We ran BLYP on Al25Te2P27 (Imm2) (middle pair) (remark: doubtful: it includes the strain energy of another functional's geometry) and found that its energy change ΔE on forming the pair from isolated defects is -0.269 eV.
When Y3PtIn5 (P-62m) is calculated with DFT-LDA, the calculated energy gap is 0.00 eV.
We ran r2SCAN+SOC on niobium-site tungsten (W_Nb) in a sheet of Nb3Br8 (1 out of 9) and found that its work function is 4.52 eV.
When Zr6N5 (C2/m, No. 12) is calculated with HSE12s, the density of states N(E) averaged over approximately E_F ± 0.4 eV is 0.328 states/eV per atom.
When a neutral S-on-Se antisite (6-fold site) in Ge8SSe2Te5 (Pm) (32-atom cell, from the pure elements) is calculated with DFT (PBEsol), the E_f is 0.02 eV.
When zirconium-site vanadium in baddeleyite (ZrO2) (1 out of 8) is calculated with HLE16 (remark: doubtful: differences from other cells or methods may come from unequal k-meshes, smearings or other settings), the max. atomic spin moment m_s is 1.347 Bohr magnetons.
When LaNiSb2 (P4/nmm, No. 129) is calculated with LAK, the density of states N(E) averaged over approximately E_F ± 0.4 eV is 0.566 states/eV per atom.
When ZnCdHg4Se2Te4 (C2, No. 5) is calculated with PET-OMAD-S (machine-learned potential) (remark: doubtful: it relaxed to a cell whose proportions differ from the given one's by over 8%), the bulk modulus is 29 GPa.
We ran HSE06 hybrid DFT on a (110) slab of Cs2MnCl6 (Fm-3m, No. 225) (film 7.2 angstroms in thickness) and found that its calculated energy gap is 2.44 eV.
When a sheet of VTe2H (R3m) (2 layers) is calculated with rVV10, the hole conductivity effective mass (directional harmonic mean) is 0.357 m_0.
When a neutral cobalt vacancy (V_Co) (next to 8 Co and 4 Cu) in Co5NiCu2 (Pmm2, No. 25) (32-site supercell) is calculated with HISS (remark: doubtful: the cells may be in different spin or electronic states, so their differences needn't come from the stated change), the density of states N(E) averaged over approximately E_F ± 0.4 eV is 0.255 states/eV per atom, the spin polarization near the Fermi level is -14.49 %, the total spin magnetic moment of the cell is 40.22 Bohr magnetons and the max. atomic spin moment m_s is 2.244 Bohr magnetons.
When tetragonal Zn2TiO4 is calculated with DSH, the calculated largest spacing between adjacent energy levels near the Fermi level is 5.525 eV and the calculated energy separation between the highest filled and lowest empty states is 5.525 eV. Measurements on Zn2TiO4 (cubic inverse spinel, Fd-3m) find an optical gap of 3.56 eV (direct Tauc plot, phase assigned within multiphase powder, diffuse reflectance Tauc plot).
When cadmium-site bismuth (Bi_Cd) (site 2 of 3) in Cd2HgS3 (P1, No. 1) (1 out of 12) is calculated with DFT-LDA, the calculated largest spacing between adjacent energy levels near the Fermi level is 0.666 eV and the calculated energy separation between the highest filled and lowest empty states is 0.000 eV.
We ran SevenNet-l3i5 (machine-learned potential) on Hf3Pt2PdZnIn2 (Amm2, No. 38) (remark: without LO-TO splitting) and found that its top zone-centre optical mode is 208 cm-1.
When AuRhO2 (P63/mmc, No. 194) is calculated with r2SCAN meta-GGA, the unit-cell edge length a is 3.096 Å and the lattice parameter c is 12.24 Å.
When a (11-20) slab of Sc2AuGa3 (P3m1, No. 156) (film 10.8 angstroms in thickness) is calculated with r2SCAN-L, the work function is 4.23 eV.